First-principles data

Compound, System, Method, Remark, Result
SiGe (space group F-43m) doped with Be to 1.5×10²¹ cm⁻³ (6.25% substitution of Ge), "ordered alloy, periodic array of neutral dopants, at the undoped r2SCAN lattice, no spin-orbit coupling", LAK on r2SCAN geometries, not checked against measurements, Fermi level below the valence band edge (undoped host with as many holes in rigid bands) 0.660 eV; density of states at the Fermi level (undoped host with as many holes in rigid bands) 7.8e+21 per eV per cm³
Cd-site-doped CdTe (F-43m) with 4.5×10²⁰ Na atoms per cm³ (3.12% of that sublattice), "periodic array of neutral dopants, at the undoped r2SCAN+rVV10 lattice, no spin-orbit coupling", LAK on r2SCAN geometries, not checked against measurements, Fermi level below the valence band edge (undoped host with as many holes in jellium) 0.125 eV